Simulation summary

Calculations on Sb/Ta(110), single adatom at a close-packed step with transition-state theory on r2SCAN+rVV10 with PBEsol's prefactor (remark: this method missed its lab check on barriers; the program warned about an electronic state; the slab's magnetism may be an artefact; the prefactor is assumed, and may be tenfold off) yield a Γ_ex per path for step descent at 25 °C of 0.0064 s⁻¹, a Γ_ex per path for step descent at 100 °C of 5.1 s⁻¹, a Γ_ex per path for step descent at 250 °C of 10000 s⁻¹ and a Γ_ex per path for step descent at 400 °C of 700000 s⁻¹.